Simulation summary

QSGW run on ZrRhBi (F-43m) finished: least direct gap by QSGW = 1.69 eV